First-principles data

With ωB97M-V//r2SCAN+rVV10, we obtain for an inhibitor layer of imidazole (bound by imidazole → C3H3N2* + H*, opening a bond of the surface) on amorphous Si3N4 with 4.3 NH2 and 4.3 NH per nm² (1.16 nm² cell) (remark: r2SCAN+rVV10 missed its lab check on layers' densities and losses; one more molecule would fit; one patch of a glass that a learned potential made; sensitive to the site; the slab has a lower form; this layer may not form) a saturation coverage (until sites run out or further molecules gain over 0.7 eV less than the first) of 1.7 molecules per nm².